First-principles data

gas-phase oxidative addition Ru(chd)(CO)2 + NH3 → RuH(NH2)(chd)(CO)2, chd: 1,3-cyclohexadiene
functional: ωB97X-D3(BJ)
Hirshfeld charge of Ru in the first reactant: 0.30 e
bond distance d(N–H) (reactant 2, reacting bond): 1.01 Å
Mayer bond order (MBO) of the reactive N–H bond in the second reactant: 1.00
nitrogen partial charge in reactant 2 (Hirshfeld scheme): -0.33 e

formation of RuH(SiHCl2)(CO)4 from Ru(CO)4 and SiH2Cl2 by gas-phase oxidative addition
functional: ωB97X-D3(BJ)
Hirshfeld charge of Ru in the first reactant: 0.13 e
bond distance d(Si–H) (reactant 2, reacting bond): 1.47 Å
Mayer bond order (MBO) of the reactive Si–H bond in the second reactant: 0.94
silicon partial charge in reactant 2 (Hirshfeld scheme): 0.35 e

formation of RuHI(CO)4 from Ru(CO)4 and HI by gas-phase oxidative addition
functional: ωB97X-D3(BJ)
Hirshfeld charge of Ru in the first reactant: 0.13 e
bond distance d(I–H) (reactant 2, reacting bond): 1.61 Å
Mayer bond order (MBO) of the reactive I–H bond in the second reactant: 0.99
iodine partial charge in reactant 2 (Hirshfeld scheme): -0.06 e

homogeneous gas reaction RuO4 + NH3 → RuO2(NH2O)(OH) (addition route)
functional: ωB97X-D3(BJ)
Hirshfeld charge of Ru in the first reactant: 1.07 e
bond distance d(H–N) (reactant 2, reacting bond): 1.01 Å
Mayer bond order (MBO) of the reactive H–N bond in the second reactant: 1.00

oxidative addition reaction [Ru(tmm)(CO)2] + SiH2Cl2 → [RuH(SiHCl2)(tmm)(CO)2] in the gas phase, tmm: trimethylenemethane
functional: ωB97X-D3(BJ)
Hirshfeld charge of Ru in the first reactant: 0.34 e
bond distance d(Si–H) (reactant 2, reacting bond): 1.47 Å
Mayer bond order (MBO) of the reactive Si–H bond in the second reactant: 0.94
silicon partial charge in reactant 2 (Hirshfeld scheme): 0.35 e

gas-phase oxidative addition Ru(acac)2(CO) + SiH4 → RuH(SiH3)(acac)2(CO), acac: acetylacetonate
functional: ωB97X-D3(BJ)
Hirshfeld charge of Ru in the first reactant: 0.49 e
bond distance d(Si–H) (reactant 2, reacting bond): 1.48 Å
Mayer bond order (MBO) of the reactive Si–H bond in the second reactant: 0.96
silicon partial charge in reactant 2 (Hirshfeld scheme): 0.29 e